Q: What does DFT (r2SCAN) give for LiV6Cu7 [C2/m, no. 12]?
A: The mean atomic volume is 12.6 A^3/atom.

Q: What does hybrid DFT (HSE06) give for Cs2KCa2F7 [I4/mmm]?
A: The theoretical energy gap is 8.37 eV.

Q: What does hybrid DFT (HSE06) give for Zr3Sn7O20 [P2/m, no. 10]?
A: The mean atomic volume is 12.3 A^3/atom.

Q: What does DFT (r2SCAN) give for the (110) surface of CsBaBiTeO6 [F-43m]?
A: The ionisation energy is 5.41 eV.